First-principles data

| crystal | symmetry | system | functional | result |
|---|---|---|---|---|
| Ta2VC3 | Immm, #71 | (010)-oriented surface, t_film = 6.5 Å | PBEsol | mean distance to the nearest neighbour 2.096 Å; distance between the film's outermost nuclei 4.489 Å; shortest distance between two atoms 1.969 Å |
| LaAl2Pb2 | P-3m1 | (10-11) surface, 7.3 Å film | PBE | mean distance to the nearest neighbour 2.929 Å; distance between the film's outermost nuclei 5.445 Å; shortest distance between two atoms 2.676 Å |
| Ga2Al3As5 | Cm | (11-20) surface, 8.0 Å film | r2SCAN | mean distance to the nearest neighbour 2.432 Å; distance between the film's outermost nuclei 6.514 Å; shortest distance between two atoms 2.419 Å |
| Sb2Se2S | - | two-dimensional crystal | PBEsol | mean distance to the nearest neighbour 2.580 Å; height between the outermost atoms 6.870 Å; lattice constant a 3.889 Å; lattice constant b 14.10 Å; mean distance from S to its nearest neighbour 2.506 Å; mean distance from Se to its nearest neighbour 2.637 Å |
| θ-Al2O3 | C2/m | (001) surface, 16.5 Å film | PBE | mean distance to the nearest neighbour 1.784 Å; distance between the film's outermost nuclei 15.41 Å; shortest distance between two atoms 1.715 Å |
| PtPdGeSi | Pmn2_1, #31 | (100)-oriented surface, t_film = 3.6 Å | PBE | mean distance to the nearest neighbour 2.438 Å; distance between the film's outermost nuclei 2.904 Å; shortest distance between two atoms 2.394 Å |
| rock-salt PbSe | - | (001)-oriented surface, t_film = 18.5 Å | PBEsol | mean distance to the nearest neighbour 2.909 Å; distance between the film's outermost nuclei 15.15 Å; shortest distance between two atoms 2.865 Å |
| ordered W0.6Mo0.4 | Fmmm, #69 | (010)-oriented surface, t_film = 4.5 Å | PBE | mean distance to the nearest neighbour 2.594 Å; distance between the film's outermost nuclei 2.089 Å; shortest distance between two atoms 2.568 Å |
| NiSi2 | - | film, in (111) orientation,, thickness ~9 Å, Cu replacing the outermost Si atoms | PBEsol | mean distance to the nearest neighbour 2.242 Å; distance from a replaced site to the nearest atom of the rest of the film 2.329 Å |
| HfSiO4 | I4_1/amd, #141 | (110)-oriented surface, t_film = 11.6 Å | PBEsol | mean distance to the nearest neighbour 1.716 Å; distance between the film's outermost nuclei 11.18 Å; shortest distance between two atoms 1.622 Å |
| MgPbO3 | R3c, #161 | (11-20)-oriented surface, t_film = 10.8 Å | PBEsol | mean distance to the nearest neighbour 2.059 Å; distance between the film's outermost nuclei 9.796 Å; shortest distance between two atoms 2.009 Å |
| ordered Hf0.5Ti0.5O2 | P2_1/m, #11 | (010)-oriented surface, t_film = 5.8 Å | PBEsol | mean distance to the nearest neighbour 1.849 Å; distance between the film's outermost nuclei 5.108 Å; shortest distance between two atoms 1.797 Å |
| ZnGa2S4 | I-42m | (101) surface, 13.9 Å film | PBEsol | mean distance to the nearest neighbour 2.246 Å; distance between the film's outermost nuclei 13.06 Å; shortest distance between two atoms 2.144 Å |
| TlBiSSe | C2/m, #12 | (100)-oriented surface, t_film = 7.5 Å | PBE | mean distance to the nearest neighbour 2.932 Å; distance between the film's outermost nuclei 6.697 Å; shortest distance between two atoms 2.877 Å |
| neighborite (NaMgF3) | - | (001)-oriented surface, t_film = 5.3 Å | r2SCAN | mean distance to the nearest neighbour 1.985 Å; distance between the film's outermost nuclei 4.532 Å; shortest distance between two atoms 1.892 Å |
| Ta3Cu | Pm-3m, #221 | (111)-oriented surface, t_film = 4.6 Å | PBEsol | mean distance to the nearest neighbour 2.721 Å; distance between the film's outermost nuclei 2.291 Å; shortest distance between two atoms 2.712 Å |
| TaNbCN | R3m, #160 | (11-20)-oriented surface, t_film = 9.4 Å | PBEsol | mean distance to the nearest neighbour 2.100 Å; distance between the film's outermost nuclei 7.787 Å; shortest distance between two atoms 2.030 Å |
| Sc3In2N5 | Immm | (010) surface, 9.1 Å film | r2SCAN | mean distance to the nearest neighbour 2.235 Å; distance between the film's outermost nuclei 6.937 Å; shortest distance between two atoms 2.174 Å |
| TaN | P-6m2, #187 | (11-20)-oriented surface, t_film = 5.8 Å | LDA | mean distance to the nearest neighbour 2.084 Å; distance between the film's outermost nuclei 4.150 Å; shortest distance between two atoms 2.028 Å |
| SiC | P6_3/mmc, #194 | (10-10)-oriented surface, t_film = 12.4 Å | PBE | mean distance to the nearest neighbour 2.012 Å; distance between the film's outermost nuclei 11.41 Å; shortest distance between two atoms 1.971 Å |
| SnPbS2 | - | film, in (110) orientation,, approximately 12 Å thick, {100} in cubic notation, with mercury replacing the outermost lead | rev-vdW-DF2 | mean distance to the nearest neighbour 2.763 Å; height between the outermost atoms 9.061 Å; distance from a replaced site to the nearest atom of the rest of the film 2.874 Å |
| W5Mo | Cmmm, #65 | (010)-oriented surface, t_film = 4.5 Å | PBE | mean distance to the nearest neighbour 2.615 Å; distance between the film's outermost nuclei 2.155 Å; shortest distance between two atoms 2.547 Å |
| BiCl3 | - | two-dimensional crystal | r2SCAN | mean distance to the nearest neighbour 2.734 Å; height between the outermost atoms 3.100 Å; lattice constant a 7.025 Å; mean distance from Cl to its 2 nearest neighbours 2.734 Å |
| NbTiN2 | P3m1, #156 | (11-20)-oriented surface, t_film = 9.6 Å | PBE | mean distance to the nearest neighbour 1.957 Å; distance between the film's outermost nuclei 8.165 Å; shortest distance between two atoms 1.901 Å |
| ordered Al0.5Ga0.5N | P3m1, #156 | (11-20)-oriented surface, t_film = 6.3 Å | PBEsol | mean distance to the nearest neighbour 1.846 Å; distance between the film's outermost nuclei 4.841 Å; shortest distance between two atoms 1.781 Å |
| Sn2Ge2H | - | sheet, with Br for the outermost H | PBEsol | mean distance to the nearest neighbour 2.509 Å; height between the outermost atoms 16.17 Å; distance from a replaced site to the nearest atom of the rest of the film 2.482 Å |
| pyrite-type OsSe2 | - | (001)-oriented surface, t_film = 5.9 Å | PBEsol | mean distance to the nearest neighbour 2.402 Å; distance between the film's outermost nuclei 4.421 Å; shortest distance between two atoms 2.390 Å |
| Hf3C2N | Immm, #71 | (001)-oriented surface, t_film = 4.9 Å | PBEsol | mean distance to the nearest neighbour 2.241 Å; distance between the film's outermost nuclei 3.183 Å; shortest distance between two atoms 2.211 Å |
| ZrO2 | P42/nmc | (100) surface, 5.4 Å film | PBEsol | mean distance to the nearest neighbour 2.065 Å; distance between the film's outermost nuclei 3.809 Å; shortest distance between two atoms 2.041 Å |
| CrAu3 | Pm-3m, #221 | (111)-oriented surface, t_film = 4.7 Å | PBEsol | mean distance to the nearest neighbour 2.764 Å; distance between the film's outermost nuclei 2.505 Å; shortest distance between two atoms 2.764 Å |
| MgS | P6_3mc, #186 | (10-10)-oriented surface, t_film = 10.5 Å | PBE | mean distance to the nearest neighbour 2.378 Å; distance between the film's outermost nuclei 10.14 Å; shortest distance between two atoms 2.270 Å |
| SrCuSb | P6_3/mmc, #194 | (11-20)-oriented surface, t_film = 8.9 Å | PBEsol | mean distance to the nearest neighbour 2.727 Å; distance between the film's outermost nuclei 6.907 Å; shortest distance between two atoms 2.477 Å |